First-principles data

Formula & Symmetry & System & Theory & Remark & Calcium-43 NQCC [MHz] \\
\hline
wurtzite gallium nitride & P6$_{3}$mc, hexagonal & pair made of Ca substituting for Ga and Al substituting for Ga (CaGa–AlGa), charge +1, spin 1, about C1 symmetry, nucleus: Ca with 4 N at 2.19 to 2.27 Å, part of the defect, 2.27 Å from the atom with the most spin & PBEsol on HSE06 geometries & the sign means little, as η is near 1 & -2.14 \\